F-terminated m-HfO2(-111) (18.3 F nm⁻²), surface Hf atom (bonded to 3 O and 4 F, and to N of the adsorbate; 2.1 Å below the adsorbate-free surface's top heavy atom) beside intact adsorbed NH3, areal coverage of 0.76 per square nanometer / r2SCAN ΔSCF on r2SCAN+rVV10 geometries (remark: its lab check passed, but had no case like this; the surface is metastable, as it has a lower form; a bond of the surface opens; less sure for a transition metal in a compound) / XPS chemical shift of Hf 4f7/2 from the substrate component: 1.03 eV / Hf 4f7/2 CLS in the initial-state approximation, relative to the substrate peak: 0.76 eV / Hf 4f7/2 core-level shift from the substrate line (final-state part only): 0.27 eV